DFT results

SOGGA run on Na2LaBiSe2S2 (P2/m) (remark: doubtful) finished: electron effective mass = 0.37 electron masses
OFR2 run on Hf3NbN3 (hafnium niobium nitride) (R3m) (remark: doubtful: it includes the strain energy of another functional's geometry) finished: formation energy = -1.51 eV per atom
DFT (r2SCAN) run on LiLa2C3O9F (P-6m2) finished: static dielectric constant = 21.4
DFT (PBEsol) run on Hf4CN3 (I4/mmm) finished: phonon-limited resistivity at 300 K = 12.3 μΩ cm
WC run on indium oxyfluoride (P2_1/c) (remark: doubtful: it includes the strain energy of another functional's geometry) finished: formation energy = -2.04 eV per atom
DFT (PBEsol) run on AlB5Sb5As (Pm) finished: longitudinal speed of sound in a polycrystal = 5.824 km/s, transverse speed of sound in a polycrystal = 3.564 km/s, elastic Debye temperature = 441.3 K
GW (G0W0 from r2SCAN) run on Na2K3Br5 (sodium potassium bromide) (C2/m) finished: theoretical smallest direct gap = 6.933 eV
hybrid DFT (HSE06) run on CrNi4 intermetallic (I4/m) finished: density of states within about 0.4 eV of the Fermi level = 0.655 states/eV per atom
r2SCANh run on Al2PAs (P-4m2), -1.2% uniaxial strain along [001] finished: theoretical smallest direct gap = 2.201 eV
DFT (r2SCAN) run on Sr3CaCl8 (Pm-3m) finished: hole mass (harmonic mean over directions) = 1.054 m_e, highest zone-centre vibration of the computed cell = 218.4 cm⁻¹, energy of mixing from SrCl2 and CaCl2 in the Fm-3m structure = 5.274 meV/atom
DFT-LDA run on CrB-type YSi (Cmcm), +3% biaxial strain in the (100) plane (remark: without LO-TO splitting) finished: highest zone-center phonon = 311 cm⁻¹
DFT (PBEsol) run on NaICl2 (P6_3/mmc) finished: static dielectric constant = 7.1
PET-OMat-S (machine-learned potential) run on Li2MgSnTe4 (P2/m) finished: shear modulus (Hill average) = 16.16 GPa, Young's modulus (Hill average) = 41.07 GPa, Poisson's ratio (Hill average) = 0.271, longitudinal speed of sound in a polycrystal = 3.159 km/s, transverse speed of sound in a polycrystal = 1.771 km/s, elastic Debye temperature = 195.9 K
DFT (PBEsol) run on Li2HgSiSe2Te2 (Fmm2), [010], [100] shear strain component = +3.6% finished: lowest optical phonon at the zone centre (negative if imaginary) = 25.03 cm⁻¹
BEEF-vdW run on Ca4AlAs (calcium aluminum arsenide) (P4/mmm) finished: formation energy = -0.51 eV per atom
DFT (r2SCAN) run on Mg4SeTe3 (Pmn2_1) finished: formation energy = -1.16 eV per atom
HSE03 run on PtNi2 intermetallic (Cmcm) finished: theoretical band gap = 0.00 eV
TPSS run on SnGe5Si2 (Cmm2) finished: theoretical band gap = 0.00 eV
PET-OMat-S (machine-learned potential) run on Ni2CuAl intermetallic (I-4m2) (remark: without LO-TO splitting) finished: highest zone-center phonon = 323 cm⁻¹
DFT (r2SCAN) run on MgGaAlSeS2Te (P1), biaxial ε_∥ = +1.6%, (001) plane finished: volume = 25.9 Å³ per atom
hybrid DFT (HSE06) run on In3As2 (indium arsenide) (R-3m), with the lattice vectors of Sc3As2 finished: density of states within about 0.2 eV of the Fermi level = 0.306 states/eV per atom
DFT (PBEsol) run on CoGaSn intermetallic (F-43m) finished: bulk modulus = 121 GPa
r2SCAN+SOC run on ZrTiTa2Si2 (zirconium titanium tantalum silicide) (P4mm) finished: volume = 17.4 Å³ per atom
r2SCAN+D3(BJ) run on HfZr4S3Se7 (P3m1), +3% uniaxial deformation along [11-20] finished: volume = 25.1 Å³ per atom